{"formula": "pristine Al(111) after an uptake of 7.3 F atoms nm⁻²", "case": "recoil ejection of AlF from the surface, kick along the outward normal to the group AlF as a whole with ligands that it shared with its neighbours, which has 7 Al-Al and 1 F-Al bonds to the surface and whose Al lies 4.69 Å below the highest atom, 0.83 nm² cell at 0 K", "xc": "r²SCAN", "mean length of its Al-Al bonds to the surface (before the kick) [Å]": 2.82, "length of its F-Al bond to the surface (before the kick) [Å]": 1.78, "Al-F bond length within the group (before the kick) [Å]": 1.86, "total Bader charge of the group (before the kick) [e]": -0.43, "Bader charge of the kicked Al (before the kick) [e]": 0.52, "mean Bader charge of the Al bonded to it (before the kick) [e]": 0.16}